DFT results

Zr4Si3GeTe2Se2 in Fmm2
functional: HSE06
Zr2Si2TeSe–Zr2Ge2TeSe mixing energy (P4mm endmembers as reference): 2.509 meV per atom